Computed values

crystal  case  method  remark  bond distance R_O–O [Å]  highest harmonic frequency from a partial Hessian of the defect atoms only [cm^-1]  average net Bader charge on that O [e]
self-trapped holes (a peroxide at charge +2) in amorphous InGaZnO4 of low density (4.75 g/cm³)  charge +2, as a peroxide ion, with O bonded to Zn at 1.99 Å, Zn at 2.04 Å, and O bonded to Zn at 2.07 Å, In at 2.13 Å  r²SCAN  a learned potential made the glass; the holes would rather be in the valence band  1.485  857  -0.68